Q: What does LC-ωPBE-D3(BJ)/SMD//B3LYP-D4 with no outer waters give for the aqueous conversion of [AsO2(C2H3O2)(OH)]⁻ (distorted tetrahedral, singlet, ligand bound by 1 carboxyl O) to [AsO(C2H3O2)(OH)3]⁻ (trigonal bipyramidal, singlet, ligand bound by 1 carboxyl O) (balanced by liquid water; ligand, in any protonation state: acetate) (remark: not checked against measurements)?
A: The standard free energy change ΔG° at 25 °C is 10.1 kJ/mol.

Task: estimate the LC-ωPBE-D3(BJ)/SMD//B3LYP-D4 with no outer waters result for the aqueous conversion of [Co(H3SiO4)(OH)(H2O)4] (octahedral, quartet, ligand bound by 1 O, protonated at O ×3) to [Co(H3SiO4)(OH)(H2O)2] (tetrahedral, quartet, ligand bound by 1 O, protonated at O ×3) (balanced by liquid water; ligand, in any protonation state: silicate) (remark: not checked against measurements).
Answer: standard free energy change ΔG° at 25 °C -10.9 kJ/mol

Task: estimate the ωB97M-V/SMD//B3LYP-D4 with no outer waters result for the aqueous conversion of [Sc(C3H2O4)(H2O)4]⁺ (octahedral, singlet, ligand bound by 2 carboxyl O) to [Sc(C3H2O4)(H2O)6]⁺ (square antiprismatic, singlet, ligand bound by 2 carboxyl O) (balanced by liquid water; ligand, in any protonation state: malonate) (remark: not checked against measurements).
Answer: standard free energy change ΔG° at 25 °C 23.5 kJ/mol

Q: What does r2SCAN-D4/SMD//B3LYP-D4 with no outer waters give for the aqueous conversion of [Ti(C3H3O4)2(OH)2(H2O)] (distorted octahedral, singlet, ligand bound by 3 carboxyl O, protonated at carboxyl O ×2) to [Ti(C3H2O4)(C3H3O4)(OH)(H2O)] (octahedral, singlet, ligand bound by 4 carboxyl O, protonated at carboxyl O) (balanced by liquid water; ligand, in any protonation state: malonate) (remark: not checked against measurements)?
A: The standard free energy change ΔG° at 25 °C is 0.8 kJ/mol.

Q: What does ωB97M-V/SMD//B3LYP-D4 with no outer waters give for the aqueous conversion of [Bi(NH3)2(OH)(H2O)3]²⁺ (roughly octahedral, singlet) to [Bi(NH3)2(OH)(H2O)]²⁺ (seesaw, singlet) (any H2O consumed or released counted as liquid water) (remark: not checked against measurements)?
A: The standard free energy change ΔG° at 25 °C is 1.6 kJ/mol.

Task: estimate the ωB97M-V/SMD//B3LYP-D4 with 12 explicit outer waters and a learned potential's vibrations result for the aqueous conversion of [Ru(OH)4(H2O)2] (octahedral, triplet) to [Ru(OH)4(H2O)] (trigonal bipyramidal, singlet) (any H2O consumed or released counted as liquid water) (remark: not checked against measurements; unsure by about 10 kJ/mol).
Answer: standard free energy change ΔG° at 25 °C 35.0 kJ/mol

Q: What does ωB97M-V/SMD//B3LYP-D4 with no outer waters give for the aqueous conversion of [Sn(C6H4O2)(H2O)2] (distorted seesaw, singlet, ligand bound by 2 phenolic O) to [Sn(C6H4O2)(H2O)] (trigonal pyramidal, singlet, ligand bound by 2 phenolic O) (balanced by liquid water; ligand, in any protonation state: catecholate) (remark: not checked against measurements)?
A: The standard free energy change ΔG° at 25 °C is -5.4 kJ/mol.

Task: estimate the PBE0-D3(BJ)/SMD//B3LYP-D4 with no outer waters result for the aqueous conversion of [Zr(C2O4)(OH)2(H2O)3] (pentagonal bipyramidal, singlet, ligand bound by 2 carboxyl O) to [Zr(C2O4)(OH)2(H2O)4] (dodecahedral, singlet, ligand bound by 2 carboxyl O) (balanced by liquid water; ligand, in any protonation state: oxalate) (remark: not checked against measurements).
Answer: standard free energy change ΔG° at 25 °C 27.5 kJ/mol

Task: estimate the LC-ωPBE-D3(BJ)/SMD//B3LYP-D4 with no outer waters result for the aqueous conversion of [Ti(HPO4)(OH)3(H2O)2]⁻ (distorted octahedral, singlet, ligand bound by 1 phosphoryl O, protonated at phosphoryl O) to [Ti(HPO4)(OH)3]⁻ (trigonal bipyramidal, singlet, ligand bound by 2 phosphoryl O, protonated at phosphoryl O) (balanced by liquid water; ligand, in any protonation state: phosphate) (remark: not checked against measurements).
Answer: standard free energy change ΔG° at 25 °C -18.4 kJ/mol

Q: What does ωB97M-V/SMD//B3LYP-D4 with no outer waters give for the aqueous conversion of [In(C6H8N3O2)(H2O)3]²⁺ (octahedral, singlet, ligand bound by 1 amine N, 1 carboxyl O and 1 ring N, protonated at ring N) to [In(C6H8N3O2)(H2O)4]²⁺ (pentagonal bipyramidal, singlet, ligand bound by 1 amine N, 1 carboxyl O and 1 ring N, protonated at ring N) (balanced by liquid water; ligand, in any protonation state: L-histidinate) (remark: not checked against measurements)?
A: The standard free energy change ΔG° at 25 °C is 12.2 kJ/mol.

Q: What does ωB97M-V/SMD//B3LYP-D4 with no outer waters give for the aqueous conversion of [Fe(CN)3(H2O)3]⁻ (octahedral, quintet, ligand bound by 3 C) to [Fe(CN)3(H2O)3]⁻ (octahedral, singlet, ligand bound by 3 C) (ligand, in any protonation state: cyanide) (remark: not checked against measurements; a species may have a lower form)?
A: The standard free energy change ΔG° at 25 °C is 19.5 kJ/mol.

Q: What does LC-ωPBE-D3(BJ)/SMD//B3LYP-D4 with no outer waters give for the aqueous conversion of [NbO(C2H4NO2)(OH)2(H2O)] (distorted octahedral, singlet, ligand bound by 1 amine N and 1 carboxyl O) to [NbO(C2H4NO2)(OH)2] (square pyramidal, singlet, ligand bound by 1 amine N and 1 carboxyl O) (balanced by liquid water; ligand, in any protonation state: glycinate) (remark: not checked against measurements)?
A: The standard free energy change ΔG° at 25 °C is 7.9 kJ/mol.

Task: estimate the PBE0-D3(BJ)/SMD//B3LYP-D4 with no outer waters result for the aqueous conversion of [Cu(CO3)(H2O)4] (distorted octahedral, doublet, ligand bound by 2 O) to [Cu(CO3)(H2O)2] (square planar, doublet, ligand bound by 2 O) (balanced by liquid water; ligand, in any protonation state: carbonate) (remark: not checked against measurements).
Answer: standard free energy change ΔG° at 25 °C -4.9 kJ/mol

Task: estimate the r2SCAN-D4/SMD//B3LYP-D4 with no outer waters result for the aqueous conversion of [Ce(C6H4O2)(OH)(H2O)4] (distorted pentagonal bipyramidal, doublet, ligand bound by 2 phenolic O) to [Ce(C6H4O2)(OH)(H2O)2] (trigonal bipyramidal, doublet, ligand bound by 2 phenolic O) (balanced by liquid water; ligand, in any protonation state: catecholate) (remark: not checked against measurements; Ce's f orbital was held fixed, which can move it by several kJ/mol).
Answer: standard free energy change ΔG° at 25 °C -2.5 kJ/mol

Task: estimate the PBE0-D3(BJ)/SMD//B3LYP-D4 with no outer waters result for the aqueous conversion of [Ge(H2PO4)2(OH)2(H2O)] (trigonal bipyramidal, singlet, ligand bound by 2 phosphoryl O, protonated at phosphoryl O ×4) to [Ge(H2PO4)2(OH)2] (tetrahedral, singlet, ligand bound by 2 phosphoryl O, protonated at phosphoryl O ×4) (balanced by liquid water; ligand, in any protonation state: phosphate) (remark: not checked against measurements).
Answer: standard free energy change ΔG° at 25 °C -9.0 kJ/mol

Q: What does PBE0-D3(BJ)/SMD//B3LYP-D4 with no outer waters give for the aqueous conversion of [Cu(C2HO4)(H2O)2] (roughly seesaw, singlet, ligand bound by 2 carboxyl O, protonated at carboxyl O) to [Cu(C2HO4)(H2O)] (T-shaped, singlet, ligand bound by 2 carboxyl O, protonated at carboxyl O) (balanced by liquid water; ligand, in any protonation state: oxalate) (remark: not checked against measurements)?
A: The standard free energy change ΔG° at 25 °C is -4.5 kJ/mol.

Task: estimate the LC-ωPBE-D3(BJ)/SMD//B3LYP-D4 with no outer waters result for the aqueous conversion of [Ni(C2O4)2(H2O)2]²⁻ (octahedral, triplet, ligand bound by 4 carboxyl O) to [Ni(C2O4)2(H2O)]²⁻ (square pyramidal, triplet, ligand bound by 4 carboxyl O) (balanced by liquid water; ligand, in any protonation state: oxalate) (remark: not checked against measurements).
Answer: standard free energy change ΔG° at 25 °C 11.2 kJ/mol

Task: estimate the PBE0-D3(BJ)/SMD//B3LYP-D4 with no outer waters result for the aqueous conversion of [MnF(OH)(H2O)4] (octahedral, sextet) to [MnF(OH)(H2O)3] (trigonal bipyramidal, sextet) (any H2O consumed or released counted as liquid water) (remark: not checked against measurements).
Answer: standard free energy change ΔG° at 25 °C -10.1 kJ/mol

Task: estimate the r2SCAN-D4/SMD//B3LYP-D4 with no outer waters result for the aqueous conversion of [Pb(C6H5O7)(H2O)2]⁻ (roughly square pyramidal, singlet, ligand bound by 1 alcohol OH and 2 carboxyl O, protonated at coordinated alcohol O) to [Pb(C6H5O7)(H2O)]⁻ (seesaw, singlet, ligand bound by 1 alcohol OH and 2 carboxyl O, protonated at coordinated alcohol O) (balanced by liquid water; ligand, in any protonation state: citrate) (remark: not checked against measurements).
Answer: standard free energy change ΔG° at 25 °C -1.3 kJ/mol

Q: What does ωB97M-V/SMD//B3LYP-D4 with no outer waters give for the aqueous conversion of [CdCl(H2O)5]⁺ (octahedral, singlet) to [CdCl(H2O)6]⁺ (pentagonal bipyramidal, singlet) (any H2O consumed or released counted as liquid water) (remark: not checked against measurements)?
A: The standard free energy change ΔG° at 25 °C is 15.5 kJ/mol.

Q: What does LC-ωPBE-D3(BJ)/SMD//B3LYP-D4 with no outer waters give for the aqueous conversion of [Ba(C2H4O7P2)(H2O)6]²⁻ (distorted capped square antiprismatic, singlet, ligand bound by 3 phosphoryl O, protonated at alcohol O) to [Ba(C2H5O7P2)(OH)(H2O)6]²⁻ (tricapped trigonal prismatic, singlet, ligand bound by 2 phosphoryl O, protonated at alcohol O and phosphoryl O) (balanced by liquid water; ligand, in any protonation state: 1-hydroxyethane-1,1-diphosphonate) (remark: not checked against measurements)?
A: The standard free energy change ΔG° at 25 °C is 29.1 kJ/mol.

Task: estimate the ωB97M-V/SMD//B3LYP-D4 with no outer waters result for the aqueous conversion of [As(HO2)3(OH)3]⁻ (octahedral, singlet, ligand bound by 3 O, protonated at O ×3) to [AsO(HO2)3(OH)]⁻ (trigonal bipyramidal, singlet, ligand bound by 3 O, protonated at O ×3) (balanced by liquid water; ligand, in any protonation state: peroxide) (remark: not checked against measurements).
Answer: standard free energy change ΔG° at 25 °C 6.9 kJ/mol

Task: estimate the LC-ωPBE-D3(BJ)/SMD//B3LYP-D4 with no outer waters result for the aqueous conversion of [Sb(C2H4NO2)(OH)2(H2O)] (roughly square pyramidal, singlet, ligand bound by 1 amine N and 1 carboxyl O) to [Sb(C2H4NO2)(OH)2] (seesaw, singlet, ligand bound by 1 amine N and 1 carboxyl O) (balanced by liquid water; ligand, in any protonation state: glycinate) (remark: not checked against measurements).
Answer: standard free energy change ΔG° at 25 °C -12.1 kJ/mol

Task: estimate the PBE0-D3(BJ)/SMD//B3LYP-D4 with no outer waters result for the aqueous conversion of [Sc(HO2)(H2O)5]²⁺ (distorted pentagonal bipyramidal, singlet, ligand bound by 1 O and 1 OH, protonated at coordinated O) to [Sc(HO2)(H2O)7]²⁺ (dodecahedral, singlet, ligand bound by 1 O, protonated at O) (balanced by liquid water; ligand, in any protonation state: peroxide) (remark: not checked against measurements).
Answer: standard free energy change ΔG° at 25 °C 51.3 kJ/mol